- amorphous HfO2 with 6.7 F per nm², full inhibitor layer of aniline (bound by aniline → aniline*), 1.19 nm² cell, 3.3 molecules per nm²: r2SCAN+rVV10 (remark: one patch of a glass that a learned potential made; the slab has a lower form) mean d_N-Hf at the adsorbate-surface interface 2.47 Å, mean q_B of the largest adsorbed fragment of each molecule 0.08 e, difference in cell dipole moment, inhibited minus uninhibited surface (positive if its positive end points outward) 1.24 e Å